Calculated properties

When a (11-20) slab of dihafnium sulfide (Hf2S) (P-3m1) (6.8 Å thin film) is calculated with HSE06, the WF is 3.28 eV.

We ran HSE03 on the FeCo4Ni7 (0 0 1) surface (P-1) (6.0 Å thin film) and found that its theoretical band-gap energy is 0.00 eV.

When a slab model of the (001) surface of cerous sulfide (Ce2S3) (approximately 8 Å thick, with Te on the outermost S sites) is calculated with PBEsol, the magnetization M is 0.37 μB per atom.

We ran PBEsol on the V3W (0 0 1) surface (Cmcm) (4.3 Å thin film) and found that its surface energy is 2.97 J/m^2.

When a (0 0 1) slab of barium indium oxide (Ba2In2O5) (C2/m) (5.9 Å thin film) is calculated with r²SCAN, the surface energy is 1.20 J/m^2.

When a neutral Sc-on-Co antisite defect in Sc2CoGa (P4/mmm) (32 atoms per supercell, pure elements as reference) is calculated with PBEsol, the formation energy E_f is 1.88 eV.

We ran r2SCAN+D3(BJ)-ATM+SOC on the (100) surface of Zr3Nb2N5 (C2/m) (13.8 Å film) and found that its electronic density of states near the Fermi level (within about 0.2 eV) is 0.400 states/eV per atom.

When Fe2ZnAl (P4/mmm) is calculated with LDA, the electronic density of states near the Fermi level (within about 0.4 eV) is 0.817 states/eV per atom, the spin polarisation in the vicinity of the Fermi level is -55.58 % and the maximum local spin moment is 2.033 Bohr magnetons.